DFT results

When ordered CuIn0.5Al0.5Se0.5S1.5 (P1) is calculated with r2SCAN with spin–orbit coupling (remark: The undoped crystal's own electrons and holes change the coefficient by 10 μV/K or more up to 10¹⁸ per cm³ at 900 K, and the second set's often at heavier doping and lower temperature too. Those values hang on the gap, and on giving electrons and holes the same relaxation time. r2SCAN usually makes a gap too narrow. HSE06 gives these bands a gap of 1.87 eV), the undoped Seebeck coefficient along the best-conducting direction at 600 K is -546 μV/K, the undoped Seebeck coefficient along the best-conducting direction at 900 K is -413 μV/K, the thermoelectric power of the undoped crystal along its second-best conducting axis at 600 K is -685 μV/K, the thermoelectric power of the undoped crystal along its second-best conducting axis at 900 K is -452 μV/K, the Seebeck coefficient S of the undoped material at 600 K along the principal axis of lowest conductivity is -703 μV/K and the Seebeck coefficient S of the undoped material at 900 K along the principal axis of lowest conductivity is -443 μV/K.

We ran r2SCAN with spin–orbit coupling on CsPdCl3 (Ibam) (remark: The undoped crystal's own electrons and holes change the coefficient by 10 μV/K or more up to 10¹⁸ per cm³ at 900 K, and the second set's often at heavier doping and lower temperature too. Those values hang on the gap, and on giving electrons and holes the same relaxation time. r2SCAN usually makes a gap too narrow. HSE06 gives these bands a gap of 3.05 eV; The holes are so heavy that they may hop rather than move in bands, which the calculation assumes) and found that its intrinsic S at T = 900 K (DOS scattering model) is -780 μV/K.

When ZnSO4 (F-43m) is calculated with r²SCAN, the shortest S–O bond length is 1.46 Å and the shortest Zn–O bond length is 1.91 Å.

We ran r²SCAN on Na5Nd4Si4O16F (I-4) and found that its r.m.s. amplitude of thermal vibration of O along the c-axis at T = 298 K is 0.102 Å, its u_rms of O perpendicular to c at 298 K is 0.099 Å, its r.m.s. amplitude of thermal vibration of F along the c-axis at T = 298 K is 0.152 Å and its u_rms of F perpendicular to c at 298 K is 0.096 Å.

We ran r²SCAN on MgV2Se4 (C2/m) (remark: without LO-TO splitting) and found that its highest optical phonon frequency at Γ is 320 cm⁻¹.

When ordered InAs0.25P0.75 (Amm2) is calculated with r2SCAN and r2SCAN+rVV10 (remark: signs depend on the cell's orientation), the r42 is -2.66 pm/V, the r23 is -2.65 pm/V, the r51 is 2.61 pm/V, the r13 is 2.59 pm/V and the r33 is -0.09 pm/V.

When Lu2MnSe4 (Fd-3m) is calculated with r2SCAN+rVV10, the phonon free energy at 50 K is 24 meV atom⁻¹, the phonon free energy at 100 K is 18 meV atom⁻¹, the phonon free energy at 200 K is -5 meV atom⁻¹, the phonon free energy at 298 K is -41 meV atom⁻¹, the phonon free energy at 600 K is -193 meV atom⁻¹ and the phonon free energy at 1000 K is -454 meV atom⁻¹.

When KZnAs (P63/mmc) (at 600 K) is calculated with r2SCAN+rVV10, the median free path of the heat carriers is 12 nm, the median heat-carrier speed is 2.6 km s⁻¹ and the median relaxation time τ of the heat carriers is 4.0 ps.